Simulation summary

We ran r²SCAN with HSE06 band edges on tellurium-site nitrogen in cubic ruthenium ditelluride (in the growth that favours it most) (remark: further charges may be stable) and found that its ΔH_f (E_F = E_VBM + E_g/2) is 3.56 eV. We ran r²SCAN on Ba2MgC6O6N6 in R-3 and found that its shortest C–O bond length is 1.29 Å, its shortest C–N bond length is 1.34 Å, its shortest Mg–O bond length is 2.12 Å and its shortest Ba–N bond length is 2.82 Å. We ran r²SCAN with HSE06 band edges on magnesium-site cerium in high-temperature clinoenstatite (magnesium metasilicate) in C2/c (site 4e at 0 0.74 0.25) (remark: further charges may be stable) and found that its zero-phonon energy for electron capture at a centre of charge +2 is 4.60 eV, its relaxation energy for electron capture in charge state +2 is 1.00 eV, its average phonon energy for electron capture in charge state +2 is 88 meV, its lower limit of the Huang-Rhys parameter for electron capture at q = +2 is 11.4, its classical NMP barrier (e⁻ capture, initial charge state +2) is 3.23 eV and its photoluminescence peak energy for radiative recombination of a conduction-band electron with the defect in charge state +2 is 3.60 eV. When tantalum-site gallium in B-tantala in C2/c is calculated with HSE (remark: further charges may be stable), the trap level E_t − E_v (−/0) is 1.10 eV, the trap depth E_c − E_t (−/0) is 3.60 eV, the trap level E_t − E_v (2−/−) is 1.28 eV and the trap depth E_c − E_t (2−/−) is 3.42 eV. When the (010) Sr4Te3S surface in P2/c (terminated by Sr2TeS over 2 Sr, from the bulk band edges) is calculated with r²SCAN+rVV10, the electron affinity (EA) is 2.3 eV. We ran r²SCAN on the (111) surface of BaPdSi in P213 (ending in Ba over Pd) and found that its work function Φ is 3.0 eV. We ran r²SCAN on a dilute Zr dopant in Fe7Al in I4/mmm (remark: it replaces Al; with a chemical potential of -0.83 eV for the replaced atom) and found that its E_sol relative to the pure solute element is 0.65 eV. We ran r²SCAN with HSE06 band edges on silicon-site phosphorus in wollastonite-2M (calcium metasilicate) (site 4e at 0.23 0.16 0.91, in the growth that favours it most) and found that its ΔH_f (E_F = E_VBM + E_g/2) is 0.16 eV.